DFT results

Task: estimate the RPBE//rev-vdW-DF2 result for the reaction IrI3* → IrI2* + I* on Si-terminated IrSi(011) (axes b < a < c) (remark: this method puts whole depositions too far uphill).
Answer: energy change of the surface reaction, each species adsorbed on its own -0.55 eV

Q: What does r2SCAN+rVV10//rev-vdW-DF2 give for the dissociation of adsorbed RuO3 into adsorbed RuO2 and O on CO-precovered Ru(0001) (7.9 CO per nm²) (simulation cell of 1.02 nm² in the surface plane) (remark: this method puts whole depositions too far uphill)?
A: The energy change of the surface reaction, each species adsorbed on its own is -0.90 eV.

Task: estimate the r2SCAN+rVV10 result for the etch step (*Si)2(*SiI)SiI → (*Si)2SiI2 + *Si (I moving from its neighbour; once the site has reacted with 1 I2) on clean Si(100) p(2×2) with asymmetric dimers (lateral cell area of 1.18 nm²) (remark: not checked against measurements; other bonds change too).
Answer: reaction energy (to the product, at the best site found) 2.53 eV

Task: estimate the HSE06-D3(BJ)//r2SCAN+rVV10 result for the reaction BuSH → SBu* + H* (by S-H scission, opening one of the surface's Si-N bonds; BuSH = butanethiol) on amorphous Si3N4 with F and NH surface densities of 4.3 and 4.3 nm⁻², respectively (lateral cell area: 1.16 nm²) (remark: not checked against measurements; its edge-sharing tetrahedra may be unusually reactive; one patch of a glass that a learned potential made; the slab has a lower form).
Answer: ΔE, separated reactants → adsorbed products -0.72 eV